Computed values

GGA-PBEsol predicts that Au₂Ag₃ (R3̄m, No. 166) has a compression modulus of 143 GPa.
r²SCAN predicts that ZrVAl₂ (P4/mmm, No. 123) has a volume of 17 Å^3/atom.
r²SCAN predicts that Sr2CrNbO6 (C2/m) (at 2 GPa) (remark: not the ground state) has a lowest zone-center optical phonon frequency (negative if imaginary) of 36.33 cm⁻¹.
r²SCAN+rVV10 gives Sc₄SnSiO₄ (Cmmm, No. 65) a formation energy of -2.6 eV/atom.